Simulation summary

crystal; symmetry; theory; transverse speed of sound in a polycrystal [km/s]; elastic Debye temperature [K]
Mg2Pd2Ag3Au9; C2; EAM (force field); 1.419; 185.8
Nb6Mo6Pb2SiGe; R3; GGA-PBEsol; 3.129; 407.9
monoclinic MgZr₃Ir₂NiAlGa; Pm; SevenNet-0 (machine-learned potential); 1.487; 193.5
orthorhombic Nb₈Zn₂C₄AsP; Imm2; MACE-MPA-0 (machine-learned potential); 3.505; 476.4
Co3NiMn4; Im-3m; PET-OMat-S (machine-learned potential); 3.282; 477.3
Ru2Pd2SbAs; P-4m2; GGA-PBEsol; 2.413; 315.2
orthorhombic TaV₅CrGa; Pmm2; MACE-MPA-0 (machine-learned potential); 2.750; 379.9
monoclinic Nb₂TaV₂Al; C2/m; PET-MAD-S 1.6 (machine-learned potential); 2.871; 375.3
hexagonal TaFeGe; P6₃mc; GGA-PBEsol; 2.689; 369.5
tetragonal AlGaTeSe₄; I4̄; r²SCAN; 2.115; 230.5
monoclinic HfZrTiN₂; Cm; PET-MAD-S 1.6 (machine-learned potential); 3.713; 517.5
orthorhombic ordered LaZnSi₀.₂₅Ge₀.₇₅; Imm2; PET-OMAD-S (machine-learned potential); 2.659; 312.3